underdense amorphous InGaZnO₄ of density 5.24 g/cm³, O atom (bonded to 3 In; 3.62 Å from the defect) at interstitial H (charge -1; as H on metal; nearest metals In at 1.9 Å, In at 2.1 Å, Ga at 3.1 Å, Ga at 3.1 Å and Zn at 3.4 Å) by LAK on r2SCAN geometries (remark: such values missed their lab check; a learned potential made the glass; usually not the lowest form at this charge) -> ¹⁷O NMR quadrupolar coupling parameter C_Q 4.73 MHz